Computed values

LC-ωPBE-D3(BJ)/SMD//B3LYP-D4 run on solution-phase reaction NH2OH + Ge(OH)3(SiH3) → Ge(OH)3(ONH2) + SiH4 (solvent: water), undissociated species, c = 1 mol/L, pure H2O as implicit solvent only (remark: checked against only a few measurements) finished: free energy of reaction ΔGr (T = 25 °C) = -10.8 kJ mol⁻¹
r2SCAN+rVV10 run on fluorinated monoclinic ZrO2(-111), with 18.0 F per nm², ligand transfer F* + AlH(CH3)2 → H* + AlF(CH3)2, which hands H to a top Zr atom (originally bonded to 5 F and 3 O), 1.33 nm² cell (remark: the starting site has a lower form; the surface is metastable, as it has a lower form) finished: ΔZPE_ads (before reaction) = 0.11 eV
DFT (r2SCAN) run on ZnTe (zinc telluride) (space group F-43m, No. 216), V_Zn defect, overall spin moment 1 μB when the defect charge is -1, 0 μB when it is -2 (remark: depends on the cell's size; from an extrapolated curve; such barriers missed their lab check, and real ones can be far lower) finished: height of the crossing point above the initial-state minimum in the configuration coordinate diagram, hole capture at q = -2 = 0.43 eV
optB88-vdW//rev-vdW-DF2 run on NH2 adsorbed on Mo(321) precovered with 2.7 CH2CHCH2 per nm², 1.11 nm² cell (remark: the same calculation in rev-vdW-DF2 missed its lab check on clean surfaces) finished: ΔE_form (ref. NH3(g) and H2(g)) = -1.36 eV, coverage-induced change in adsorption energy from the clean surface (positive if weaker) = 0.38 eV
r2SCAN on r2SCAN+rVV10 geometries run on adsorbate-free W (110) facet, Al atom (bonded to 4 W of the surface) of the adsorbed product of the step AlMe* → Al* + Me* (earlier: AlMe3 monomer dissociates at its bond to Me, then the fragment gives Me to the face), coverage = 0.88/nm2 (remark: the product may have lower forms) finished: Bader effective charge of aluminum in the ground state = 0.75 e, Bader charge of Al with the core hole (hole charge included) = -0.36 e, adsorbate's uptake of Bader electrons in response to core ionisation (overstates the charge transfer) = 2.08
RPBE//r2SCAN+rVV10 run on bare Ir(111), reaction O2 → O* + O* (dissociative adsorption), 1.02 nm² cell (remark: not checked against measurements) finished: energy of adsorption before reaction, with negative values for bound states = -0.71 eV, E_rxn at the most stable site found (product vs. separated reactants) = -2.67 eV
ωB97X-D3(BJ) run on transition state of the gas-phase oxidative addition Rh(C2H4)2(acac) + CH3OH → RhH(C2H4)2(CH3O)(acac), singlet path; acac: acetylacetonate finished: absolute value of the imaginary frequency = 1161 cm^-1, total Hirshfeld charge of the reactant 1 fragment = 0.20 e
transition-state theory with Eckart tunneling on r2SCAN-D4//ωB97X-D3(BJ) run on exchange reaction GaF3(g) + SiCl4(g) → GaClF2(g) + SiCl3F(g) (remark: not checked against measurements; overstated, as the saddle lies below the reactants) finished: log10(k∞/cm³ molecule⁻¹ s⁻¹) at 100 °C = -12.3, log10(k∞/cm³ molecule⁻¹ s⁻¹) at 200 °C = -12.7, log10(k∞/cm³ molecule⁻¹ s⁻¹) at 300 °C = -13.0, log10(k∞/cm³ molecule⁻¹ s⁻¹) at 400 °C = -13.1
PBEsol on rescaled r2SCAN geometries run on Nb3Al (triniobium aluminide) (space group Pm-3n, No. 223), unsupported nanowire of diameter 0.42 nm with its axis along [100], made, 4 atoms/cell, cell formula AlNb3, 300 K, I ∥ wire axis (remark: not checked against measurements; gapped, so only thermal carriers conduct and the value is very unsure) finished: ballistic conductance = 0.0011 G₀, Sharvin conductance per unit area = 0.0006 ×10¹⁵ S/m², (G_bal/A)/(G_bal/A)_bulk = 0.0007, CRTA conductivity divided by the bulk value at identical τ = 0.0004
harmonic transition-state theory on RPBE//rev-vdW-DF2 run on reaction Ti(CH3)Cl3* → TiCl3* + CH3* on Al-terminated γ-TiAl(110) precovered with 3.7 CH3CH(CH2)CH3 per nm², surface cell area 1.37 nm² (remark: the saddle has no imaginary mode on a rigid slab; the layer rearranges into a higher form than its reference, and a lower one may exist; may include a further rebuilding of the surface; any barrier to entering the layer is left out; may be too fast, as any rise to the separated fragments isn't counted) finished: decadic logarithm of the reactive sticking coefficient at 300 °C in the absence of blocking by the layer = -30.4
HSE06 on r2SCAN geometries run on amorphous InGaZnO_x (In/Ga/Zn molar ratio 3/1/1), O atom (of a hydroxyl; neighbours Ga at 1.93 Å (which has 3 O), In at 2.27 Å (6 O), Zn at 2.28 Å (5 O); H at 1.004 Å; 1.0 Å from the defect) at interstitial H (charge -1; as a hydroxyl; nearest metals Zn at 2.5 Å, In at 2.6 Å, In at 2.6 Å, Ga at 2.6 Å and In at 2.9 Å) (remark: such values missed their lab check; a learned potential made the glass; metals trap two of the electrons, and in HSE06 such forms are almost never as stable as charge +1; includes a lasting rearrangement of the glass) finished: ¹⁷O C_Q = -4.21 MHz, η (EFG) = 0.49
DFT (r2SCAN) run on wurtzite aluminum nitride (space group P6_3mc, No. 186), C_Al defect, charge 0, Cs symmetry, local vibrational mode: the 3rd highest of 3, mostly of atoms other than the defect's C, in a phonon gap finished: proportion of the vibrational mode's kinetic energy carried by an N neighbour 1.50 Å away from the C of the defect (greater share of 2 such neighbours) = 0.40, mode kinetic energy fraction on N at 1.50 Å from the defect C atom (lower value of 2 such neighbors) = 0.22, mode KE fraction on one nearby Al = 0.13
r2SCAN-D4/SMD//B3LYP-D4 run on the aqueous cleavage of the Hf-O bond of Hf(OH)3-OY(OH)2(H2O) (a cluster model of doped or mixed HfO2) by H2O2 (keeping its O-O bond), 3 further explicit waters, etchant at 1 mol/L, a path on which the metal first binds the new group (remark: this method missed its lab check; the metal has fewer neighbors than in many solids, so may react far more easily than its film; the metal may hold too few waters; ωB97M-V's barriers on metals are below measured ones; forms with a further bridge, which can be much lower, were left out) finished: maximum Gibbs energy rise from the reactants or any minimum to a later transition state at 25 °C = 57.5 kJ mol⁻¹, log10(k_Eyring/s⁻¹) per bond at 25 °C with 1 mol/L etchant = 2.7
ωB97M-V/SMD//B3LYP-D4 run on first transition state in the aqueous cleavage of the Mo-N bond of MoO2(OH)-NHMoO2OH (a cluster model of the oxidised surface of a nitride of Mo) by HO2⁻ (keeping its O-O bond), 3 further explicit waters, etchant at 1 mol/L, a path on which the metal first binds the new group; at this point: Mo-O forms finished: bond order (Wiberg) of the Mo–N linkage to the departing fragment = 0.49, charge of the central Mo in Knizia's intrinsic atomic orbital scheme = 1.84 e, IAO partial charge of the leaving nitrogen atom = -0.96 e, Mo-O WBO (bond being formed) = 0.04
DD-PBE0 run on O vacancy filled by one H in amorphous In-W-Zn oxide, In:W:Zn atomic ratio 3:1:2, average over sites (remark: a learned potential made the glass; not checked against measurements) finished: ΔEr per H, empty vacancy (charge 0) + H2(g) → filled vacancy (charge +1), Fermi level at the conduction-band minimum, negative = exothermic = 0.59 eV, ΔEr per H, empty vacancy (charge +2) + H2(g) → filled vacancy (charge +1), Fermi level at the conduction-band minimum, negative = exothermic = -1.14 eV
r2SCAN+rVV10 run on Al(111)/wz-AlN(0001)/Al(111) heterostructure under short-circuit conditions, 8 cation planes thick, fcc Al strained to fit the film, abrupt single-domain model, polarized from bottom to top, with one N vacancy in the layer of cation plane 7 from the bottom, one per 58 Å², neutral cell, planes counted from the interface that the polarization points away from (remark: not checked against measurements; an electrode reconstructed) finished: DOS at the Fermi level in cation layer 7 = 0.0055 per eV per cation, DOS at the Fermi level in cation layer 8 = 0.037 per eV per cation
r2SCAN+rVV10 run on initially bare GaAs(110), after adsorbing 8.9 O per nm², 1.35 nm² cell (remark: a rebuilt layer, which a real surface needn't reach; this method missed its lab check on level shifts) finished: energy of the highest occupied electronic state in the slab's upper half, with the vacuum level at zero = -5.72 eV, local LUMO energy in the slab's upper half (vacuum level as zero) = -3.93 eV
rev-vdW-DF2 run on dissociation of adsorbed HCOOH into adsorbed COOH and H on the Rh(111) surface precovered with 1.9 MeCp ligands per nm², surface cell area 1.57 nm² (remark: this method missed its lab check on clean surfaces' barriers) finished: reaction barrier measured from the adsorbed reactant = 0.37 eV, reverse barrier referenced to the products adsorbed separately = 1.15 eV
rev-vdW-DF2 run on substitutional H at the Rh site 2.3 Å below the Al/Rh-terminated RhAl(110) surface, H against the vacancy wall, formation of the vacancy counted (remark: this method missed its lab check on pure metals) finished: defect formation energy of substitutional H at Rh site, referenced to gaseous ½ H2 and elemental solid Rh = 2.32 eV, solute segregation energy (zero at the corresponding site 4.3 Å deep, negative where this site is more stable) = -0.38 eV
DFT (r2SCAN) run on rutile titania (space group P4_2/mnm, No. 136), Cr_Ti defect, overall spin moment 0 μB when the defect charge is +2, 1 μB when it is +1 (remark: a lower electronic state was found; depends on the cell's size; the host also self-traps holes; such energies were too low in their lab check) finished: vertical absorption energy for exciting a valence band electron to the defect at charge +2 = 1.23 eV
DFT (r2SCAN) run on VN (vanadium mononitride) (space group P-6m2, No. 187), Be_V defect (remark: a structure wasn't relaxed in its final electronic state) finished: Bader charge on Be = 1.71 e, magnetic moment on the Be atom = 0.02 Bohr magnetons, relaxation volume ΔV_rel = -0.6 Å³, minimum Be-N distance = 1.79 Å, minimum Be-V distance = 2.25 Å
r2SCAN+rVV10 on rescaled r2SCAN geometries run on NbB2 (niobium diboride) (space group P6/mmm, No. 191), migration of the O interstitial (remark: not checked against measurements; the real crystal is probably full of vacancies, unlike this ideal one) finished: migration barrier for 3D diffusion without ZPE correction = 1.30 eV, 3D diffusion barrier with r2SCAN zero-point correction = 1.26 eV
r2SCAN+rVV10 run on antiparallel bilayer of MgBr2 on SnSe2 with its upper layer shifted 7/12 of the cell's long diagonal from AbC CbA stacking, ABC notation read from the bottom, anion planes capitalized, common strained lattice, AbC AcB reached at 1/3 (remark: not checked against measurements) finished: energy measured from that of the AbC AcB stacking sequence = 7.66 meV per unit cell, interlayer separation measured between the facing planes of atoms = 3.349 Å, potential step (top vacuum minus bottom vacuum) = 106.4 mV
hybrid DFT (HSE06) run on rutile GeO2 (space group P42/mnm), Ni on Ge's site, charge -2, spin 1, about D2h symmetry, nucleus: Ni with 6 O at 1.99 to 2.01 Å, part of the defect and with the most spin finished: site spin magnetisation (Voronoi-cell integration) = 1.735 electrons, local s-channel spin population (PAW-sphere projection) = 0.003 electrons, PAW-sphere p spin population of the atom = 0.001 electrons, d-orbital spin population in the atom's PAW sphere = 1.724 electrons